Calculated properties

Compound & Symmetry & Case & Theory & Result \\
\hline
MgAl$_{2}$ZrO$_{6}$ & P4/mmm, no. 123 & - & DFT (PBEsol) & mean atomic volume 10 Å³/atom \\
TiTaSi$_{4}$ & F222, no. 22 & -1.5% (001) biaxial strain & DFT (PBE) & a-axis length 4.747 Å; b lattice parameter 8.210 Å; cell parameter along the c axis 8.698 Å; mass density 6.686 g/cm^3; mean distance to the closest neighbouring atom 2.554 Å; shortest bond length from Ta to its first coordination sphere 2.597 Å \\
hexagonal LaBr$_{3}$ & - & +1.2% (0001) biaxial strain & CHGNet 0.3.0 (machine-learned potential) & ΔE vs. the undeformed cell 0.445 meV atom⁻¹; direction-averaged in-plane stress σ$_{ip}$ (positive for tension) 0.176 GPa \\
HfSiO$_{4}$ & Cmmm, no. 65 & pressurized to 5 GPa & DFT (PBE) & calculated lowest direct bandgap 1.997 eV \\